Calculations on the (010) surface of Y2ScAlO6 (space group P21/c) (8.3 Å film) with HSE12 yield an ionization energy of 7.3 eV.

With r2SCAN+D3(BJ)-ATM, we obtain for a (100) slab of Rb₂AgBiCl₆ (rubidium silver bismuth chloride) (space group I4/m, #87) (7.3 Å thin film) an ionization energy of 6.6 eV.

Calculations on the BiScSe₃ (010) surface (space group P2₁/m, #11) (7.9 Å thin film) with WC yield an ionization energy of 5.6 eV.

With HISS, we obtain for a (001) slab of V₂O₃ (divanadium trioxide) (space group C2/m, #12) (12.9 Å thin film) an ionization energy of 5.2 eV.

Calculations on the (110) surface of wolframite-type MgMoO4 (space group P2/c) (10.9 Å film) with HISS yield an ionization energy of 9.5 eV.

With hybrid DFT (HSE06), we obtain for the dilithium tungstate-IV (001) surface (space group C2/c, #15) (12.5 Å thin film) an ionization energy of 8.3 eV.

Calculations on a two-dimensional (2D) nanosheet of MnCa₂Br₆ (space group C2/m, #12) (1 ML) with r2SCAN+rVV10 yield an ionization energy of 6.8 eV.

Calculations on the InYSe₃ (010) surface (space group P2₁/m, #11) (8.3 Å thin film) with DFT (PBEsol) yield an ionization energy of 5.8 eV.

With sX-LDA, we obtain for the (110) surface of NaCaP (space group F-43m) (9.5 Å film) an ionization energy of 4.1 eV.

Calculations on the SnCdRb₂Cl₆ (101̄0) surface (space group R3̄, #148) (6.6 Å thin film) with DFT (PBEsol) yield an ionization energy of 5.6 eV.

With hybrid DFT (HSE06), we obtain for the (010) surface of Pb4SnSSe4 (space group C2/m) (4.3 Å film) an ionization energy of 5.0 eV.

Calculations on the (010) surface of Ga5P3As2 (space group Cm) (7.8 Å film) with hybrid DFT (HSE06) yield an ionization energy of 5.7 eV.